Computed values

MACE-MPA-0 (machine-learned potential) predicts that Ti<sub>4</sub>AlN<sub>3</sub> (space group P6<sub>3</sub>/mmc, #194) ((0001) biaxial strain, ε = +1.2%) has a strain-induced change in total energy of 3.901 meV/atom and an average in-plane stress (tensile positive) of 4.516 GPa.

r2SCAN+D3(BJ) predicts that HfSn<sub>2</sub>Se<sub>6</sub> (space group R-3, #148) ((0001) biaxial strain, ε = -1%) has a strain-induced change in total energy of 2.177 meV/atom and an average in-plane stress (tensile positive) of -1.307 GPa.